crystal, symmetry, method, result
Li₆HfTi₂N₆, P-3, r²SCAN, ⟨V_Bader⟩(Li) 2.9 Å3; ⟨V_Bader⟩(Hf) 10.3 Å3; ⟨V_Bader⟩(Ti) 7.8 Å3; ⟨V_Bader⟩(N) 16.0 Å3
Hg₂PuO₅, C2/c, r²SCAN, dNN(Pu–O) 1.79 Å; dNN(Hg–O) 2.04 Å
Rb2Li2NpSe4, C2/m, r2SCAN+rVV10 shifted to the HSE06 gap, principal index of refraction at λ = 589 nm with vibration direction 6° from c 2.24; n(589 nm) at 4° from the b axis 2.41; index of refraction at 589 nm approximately perpendicular to the bc-plane 2.43
Ca₅Sb₂As₂, Cmce, r2SCAN+rVV10, number of electrons in occupied 5s states per Sb atom 1.7; Sb 5s-band center vs. VBM (occupied states) -9.34 eV; number of electrons in occupied 5p states per Sb atom 4.5; Sb 5p-band center vs. VBM (occupied states) -2.48 eV; number of electrons in occupied 4s states per As atom 1.8; As 4s-band center vs. VBM (occupied states) -9.55 eV
Ti₄Bi₂P, I4/mcm, r²SCAN, unsigned quadrupole coupling constant (QCC) of Bi 187 MHz; maximum bismuth nuclear quadrupole resonance (NQR) frequency 31.0 MHz; electric field gradient Vzz at P 7.70 ×10²¹ V/m²; EFG asymmetry parameter η at the P site 0.00
SrCa₄Ga₂, P2₁/m, r²SCAN, enthalpy of formation -0.29 eV atom⁻¹
Gd4PdCd, F-43m, r²SCAN, "volume dependence of the magnetic moment, ∂ln m/∂ln V 0.09; bulk modulus −V(∂P/∂V) 54.5 GPa"
Sr4Ti3TaO12, Im-3m, r2SCAN+U, plasma frequency 2.38 eV; RMS Fermi velocity 4.18 ×10⁵ m/s; ρλ 37.8 ×10⁻¹⁶ Ω m²; transport spin polarisation 92 %